Computed values

Within PBEsol ΔSCF on r2SCAN geometries, the (V(O) + V(O)) complex in ordered Hf0.5Zr0.5O2 (Pc, #7) (polar orthorhombic phase, Hf and Zr in alternate (001) planes, charge 0, on the O site with 2 Hf at 2.12 to 2.24 Å and 2 Zr at 2.15 to 2.26 Å, atom: Hf with 5 O at 2.07 to 2.18 Å, 2.1 Å from the defect) (remark: such values missed their lab check, which had only other elements; the frozen core may make Hf's shifts 10 to 20% too large) is found to have a Hf 4f core-level shift (CLS) referenced to the ideal bulk crystal of -0.77 eV.
Within PBEsol ΔSCF on HSE06 geometries, a Hf atom (bonded to 6 O at 2.00 to 2.18 Å; 2.5 Å from the defect's centre; 1.6 Å into the monoclinic HfO2 from the interface) at an O vacancy (charge 0; 0.2 Å into the monoclinic HfO2 from the interface) in a stack of monoclinic HfO2(001) on amorphous SiO2 (remark: atoms' shifts narrowly missed their lab check; one small model of the interface; the frozen core made Hf's shifts 21% too large in test molecules) is found to have an E_B(Hf 4f, with defect) − E_B(Hf 4f, same atom without defect) of -0.32 eV, an initial-state contribution to the Hf 4f core-level shift relative to the same atom without the defect of -0.33 eV and a screening part of the defect-induced Hf 4f core-level shift (same atom, with vs. without the defect) of 0.01 eV.
C on O's site next to interstitial H in monoclinic HfO2 (P21/c) (charge -1, on the O site with 4 Hf at 2.14 to 2.25 Å, atom: Hf with 6 O at 2.05 to 2.33 Å, 1 C at 2.17 Å and 1 H at 2.17 Å, 2.2 Å from the defect) was studied in HSE06 ΔSCF on r2SCAN geometries (remark: such values missed their lab check, which had only other elements; the frozen core may make Hf's shifts 10 to 20% too large), where its Hf 4f core-level shift (CLS) referenced to the ideal bulk crystal equals -0.88 eV.
A Hf atom (bonded to 6 O at 1.91 to 2.27 Å; 2.2 Å into the amorphous HfO2 from the interface) in a stack of amorphous HfO2 on amorphous Al2O3 was studied in r2SCAN ΔSCF on HSE06 geometries (remark: atoms' shifts narrowly missed their lab check; one small model of the interface; the frozen core made Hf's shifts 21% too large in test molecules), where its ΔBE(Hf 4f) vs. the amorphous HfO2 interior mean equals -0.04 eV.
A Hf atom (bonded to 7 O at 1.94 to 2.31 Å; 3.8 Å from the defect's centre; 1.4 Å into the orthorhombic Hf0.5Zr0.5O2 from the interface) at interstitial H (charge +1; 1.4 Å into the amorphous SiO2 from the interface) in a stack of interface model of orthorhombic Hf0.5Zr0.5O2(100) on a-SiO2 was studied in PBEsol ΔSCF on HSE06 geometries (remark: atoms' shifts narrowly missed their lab check; one small model of the interface; the alloy is an ordered stand-in; the frozen core made Hf's shifts 21% too large in test molecules), where its core-level Hf 4f binding-energy shift (relative to the mean line inside the orthorhombic Hf0.5Zr0.5O2 without the defect) equals 0.15 eV, its initial-state part of the Hf 4f shift (relative to the mean line inside the orthorhombic Hf0.5Zr0.5O2 without the defect) equals 0.05 eV and its Hf 4f ΔBE, final-state part (ref. mean line inside defect-free o-Hf0.5Zr0.5O2) equals 0.10 eV.
A Hf atom (bonded to 6 O at 1.97 to 2.44 Å; 1.3 Å into the orthorhombic Hf0.5Zr0.5O2 from the interface) in a stack of interface model of orthorhombic Hf0.5Zr0.5O2(100) on a-Al2O3 was studied in PBEsol ΔSCF on HSE06 geometries (remark: atoms' shifts narrowly missed their lab check; one small model of the interface; the alloy is an ordered stand-in; the frozen core made Hf's shifts 21% too large in test molecules), where its Hf 4f core-electron binding-energy shift ΔE_b against the site-averaged value inside orthorhombic Hf0.5Zr0.5O2 equals -0.12 eV, its initial-state part of the Hf 4f shift (relative to the mean line inside the orthorhombic Hf0.5Zr0.5O2) equals -0.24 eV and its final-state (screening) part of the Hf 4f shift (relative to the mean line inside the orthorhombic Hf0.5Zr0.5O2) equals 0.12 eV.
Within PBEsol ΔSCF on r2SCAN geometries, the (Hf(Si) + H(i)) complex in quartz (silicon dioxide) (P3221, #154) (charge -1, atom: Hf with 1 H at 1.90 Å and 4 O at 1.95 to 1.99 Å, part of the defect) (remark: such values missed their lab check, which had only other elements; the frozen core may make Hf's shifts 10 to 20% too large) is found to have a Hf 4f core-level shift with respect to Hf_Si in the 0 charge state of -1.66 eV.
A Hf atom (bonded to 7 O at 2.05 to 2.22 Å; 5.3 Å into the monoclinic HfO2(010) from the electrode's outer plane) in a stack of monoclinic HfO2(010) between Pt(111) electrodes was studied in LAK ΔSCF on r2SCAN geometries (remark: atoms' shifts narrowly missed their lab check; one small model of the interface; the shift's zero is unsure by a few tenths of an eV; the frozen core made Hf's shifts 21% too large in test molecules), where its ΔE_B(Hf 4f) relative to the m-HfO2(010) average taken 3–5.5 Å from the metal electrode equals -0.17 eV.
A Hf atom (bonded to 5 O at 1.96 to 2.12 Å; 2.9 Å from the defect's centre; 2.2 Å into the amorphous HfO2 from the interface) at an O vacancy with added H (charge +3; 0.2 Å into the amorphous InGaZnO4 from the interface) in a stack of a-HfO2 on a-InGaZnO4 was studied in PBEsol ΔSCF on HSE06 geometries (remark: atoms' shifts narrowly missed their lab check; one small model of the interface; includes a wider rearrangement of the stack; atoms move off their sites; the passivant doesn't stay bonded at the defect; the frozen core made Hf's shifts 21% too large in test molecules), where its E_B(Hf 4f, with defect) − E_B(Hf 4f, same atom without defect) equals 0.18 eV, its initial-state contribution to the Hf 4f core-level shift relative to the same atom without the defect equals 0.08 eV and its screening part of the defect-induced Hf 4f core-level shift (same atom, with vs. without the defect) equals 0.10 eV.
A Hf atom (bonded to 6 O at 1.98 to 2.22 Å; 5.5 Å into the amorphous HfO2 from the interface) in a stack of a-HfO2 on a-In3GaZn2O8 was studied in HSE06 ΔSCF (remark: atoms' shifts narrowly missed their lab check; one small model of the interface; the frozen core made Hf's shifts 21% too large in test molecules), where its ΔBE(Hf 4f) vs. the amorphous HfO2 interior mean equals 0.02 eV.
Within PBEsol ΔSCF on HSE06 geometries, a Hf atom (bonded to 6 O at 1.94 to 2.20 Å; 2.8 Å from the defect's centre; 3.1 Å into the amorphous HfO2 from the SiO2/HfO2 interface nearest the channel's lower face) at interstitial H (charge +1; 1.0 Å into the amorphous HfO2 from the SiO2/HfO2 interface nearest the channel's lower face) in a stack of HfO2/SiO2 on Si(110) (remark: atoms' shifts narrowly missed their lab check; one small model of the interface; without the defect, a final state kept from drawing electrons into an empty level; a final state kept from drawing electrons into an empty level; the frozen core made Hf's shifts 21% too large in test molecules) is found to have an E_B(Hf 4f, with defect) − E_B(Hf 4f, same atom without defect) of 0.66 eV, an initial-state contribution to the Hf 4f core-level shift relative to the same atom without the defect of 0.68 eV and a screening part of the defect-induced Hf 4f core-level shift (same atom, with vs. without the defect) of -0.02 eV.
A Hf atom (bonded to 6 O at 2.01 to 2.15 Å; 3.1 Å into the orthorhombic Hf0.5Zr0.5O2 from the electrode's outer plane that the polarization points away from) in a stack of W(001)/o-Hf0.5Zr0.5O2/W(001) capacitor with an excess of 6.0 O/nm² was studied in r2SCAN ΔSCF (remark: atoms' shifts narrowly missed their lab check; one small model of the interface; the stack has a lower, rebuilt form; the shift's zero is unsure by a few tenths of an eV; the frozen core made Hf's shifts 21% too large in test molecules), where its shift in hafnium 4f binding energy from the average for orthorhombic-phase Hf0.5Zr0.5O2 lying 3 to 5.5 Å from the metal electrode equals -0.10 eV.